Formula, Case, Functional, H–Ta bond length at the defect [angstrom]
m-HfO₂, "H-Ta pair (Hᵢ–Ta_{Hf}), charge state 0, C1 symmetry", RPBE at r²SCAN's lattice, 1.765